PBEsol on rescaled r2SCAN geometries gives interstitial B (B_{i}) diffusion in WSi2 [I4/mmm] (remark: not checked against measurements) a diffusion barrier along [001] without ZPE correction of 1.77 eV and a ZPE-corrected migration barrier in the [001] direction (ZPE from r2SCAN) of 1.74 eV.
r2SCAN predicts that an O atom (bonded to 2 Ga and 1 Zn; 3.06 Å from the defect) at an O vacancy holding one H (charge -1; as H on metal; the missing O was bonded to 1 Ga and 3 Zn; nearest metals Ga at 1.5 Å, Zn at 1.7 Å, Zn at 1.8 Å, Zn at 2.0 Å and Ga at 3.3 Å) in non-crystalline Ga-Zn oxide of metal composition Ga:Zn = 1:1 (remark: such values missed their lab check; a learned potential made the glass; metals trap two of the electrons, and in HSE06 such forms are almost never as stable as charge +1) has a ¹⁷O QCC (C_Q) of 5.18 MHz and an EFG tensor asymmetry of 0.86.